substitutional Cu on W sites at the (114)[11̄0] symmetric tilt grain boundary of C11b-WSi₂, on the W site under the strongest compression, 1 solute/0.82 nm² by r2SCAN (remark: not checked against measurements) → energy change on moving the solute from a substitutional site in bulk WSi₂ to the segregation site -0.17 eV